compound  case  functional  remark  result
amorphous InGaZnO4 with a surface OH density of 6.9 nm⁻²  N atom (bonded to 2 C and Sn; accepting an H bond from O) of intact adsorbed Sn(NMe2)4, adsorbed at an areal density of 0.86/nm²  PBEsol ΔSCF on r²SCAN+rVV10 geometries  not checked against measurements; one small patch, and a learned potential made the glass; the surface is metastable, as it has a lower form; at best metastable, as a reacted form is lower  XPS chemical shift of N 1s relative to nitrogen bonded to 2 C and Sn in gaseous tetrakis(dimethylamino)tin 0.03 eV
amorphous SiO2 with a surface OH density of 4.1 nm⁻²  N atom (in C9H24HfN3; bonded to 2 C and Hf; accepting an H bond from O) of the adsorbed product of the step O-H* + Hf(NEtMe)4 → O-Hf(NEtMe)3* + HNEtMe, adsorbed at an areal density of 0.69/nm²  r²SCAN ΔSCF on r²SCAN+rVV10 geometries  not checked against measurements; one small patch, and a learned potential made the glass; the surface is metastable, as it has a lower form; the product may have lower forms  nitrogen 1s core-level shift (CLS) from the N site with 2 C and one Hf as nearest neighbours in an isolated Hf(NEtMe)4 molecule 0.90 eV; ΔBE_initial-state(N 1s) vs. N bonded to 2 C and Hf in Hf(NEtMe)4(g) 1.38 eV; final-state component of ΔBE(N 1s) vs. N bound to 2 C and Hf in Hf(NEtMe)4(g) -0.48 eV